At the MS0 level, Re$_7$V$_2$ in P-3m1 shows a DOS within ~0.2 eV of E$_F$ of 0.777 states/eV per atom.
At the HSE level, Fe2Sn in P-3m1 shows a bulk modulus K of 100 GPa.
According to PET-OMat-S (machine-learned potential), Mo$_2$Ta$_4$C$_3$ in P3m1 (using the Ta$_4$Cr$_2$C$_3$ cell parameters) has a c$_{44}$ of 130.3 GPa, a Hill-averaged Poisson ratio of 0.312, a longitudinal sound velocity v$_l$ (polycrystalline) of 6.136 km/s, an aggregate shear-wave velocity V$_S$ of 3.209 km/s and an elastic Debye temperature θ$_D$ of 458.8 K.
At the TASK level, Ta$_4$Sn$_4$TeSe$_3$ in I4mm (biaxially strained by -1% in the (001) plane) shows a DOS within ~0.4 eV of E$_F$ of 0.369 states/eV per atom.